DFT results

When the gas-phase reaction CrO₂Cl₂ + (CH₃)₂NNH₂ → CrO₂(CH₃N(CH₃)NH)Cl + HCl is calculated with ωB97X-D3(BJ), the Cr-N bond length in the first product (bond formed by the reaction) is 1.91 Å, the first-product Mayer bond order for the newly created Cr–N bond is 1.49, the q_Hirshfeld(Cr) in product 1 is 0.64 e, the H–Cl internuclear separation for the new bond in the second-listed product is 1.28 Å and the H–Cl Mayer bond order in the second product (new bond) is 0.99.